First-principles data

Compound & Symmetry & Functional & Computed band gap [eV] \\
\hline
AsLiSr & Pnma & TASK & 2.27 \\